DFT results

Compound, Symmetry, Case, Functional, Result, measured
cubic Au2Si, Fm-3m, -, DFT-r2SCAN, mass density 13.07 g/cm³; atomisation energy per atom 3.79 eV atom⁻¹; N(E_F) 0.349 per eV per atom, -
perovskite PrRhO3, -, -, r²SCAN+rVV10, G 68 GPa; E-modulus 183 GPa, -
orthorhombic Y2BiTe4, Imma, (112) face, r²SCAN+rVV10, E_surf 0.5 J/m^2, -
Cu2AgSnP7, P-1, -, DFT-HSE06, mean atomic volume 19 Å³ per atom, -
hexagonal BaPd, P6_3/mmc, (20-21) face, DFT-r2SCAN, work function 2.2 eV, -
cubic Li15MgCu8Sn8, F-43m, -, DFT-r2SCAN, G 38 GPa; E-modulus 93 GPa, -
triclinic AuAsI, P-1, -, DFT-HSE06, calculated min. direct gap 1.62 eV, -
tetragonal Cs4Rb4Po, I4/m, -, DFT-r2SCAN, mean atomic volume 91 Å³ per atom, -
monoclinic PdAsP, Cc, -, DFT-HSE06, calculated energy gap 1.0 eV, PdAsP (phase not stated): band gap = 0.45 eV
orthorhombic NbSiB, Cmcm, spin-orbit: if heavy, DFT-r2SCAN, "e-ph-limited resistivity at 300 K, minimised over current direction 7.04 μΩ cm; ρ_max/ρ_min over crystal directions 2.01; electrical resistivity due to phonon scattering at 77 K in the Ziman approximation, using r2SCAN with any correction for spin-orbit interaction 0.57 μΩ cm; relative increase in electron-phonon resistivity with temperature at 300 K in r²SCAN (spin-orbit correction included, if any) 0.466 % per K; Drude relaxation time at 300 K (r2SCAN, with any spin-orbit correction) 35.1 fs; plasma energy ħω_p calculated with r2SCAN, including any SOC shift 3.82 eV", -
cubic RuRhAl2, Fm-3m, (111) face, DFT-PBEsol, E_surf 3.0 J/m^2, -
triclinic PF3·2HF, P1, (1-10) face, r²SCAN+rVV10, E_surf 0.1 J/m^2, -